DFT results

At the PBE+D3(BJ) level, In4Si3GeO14 (R-3m) (remark: doubtful: it includes the strain energy of another functional's geometry) shows an energy of mixing from In2Ge2O7 and In2Si2O7 in the Fd-3m structure of -2.805 meV/atom. According to r²SCAN, In2SiGeO7 (Imma) (remark: doubtful: the cell and its end members may not have kept one structure) has an energy of mixing from In2Ge2O7 and In2Si2O7 in the Fd-3m structure of -1.996 meV/atom.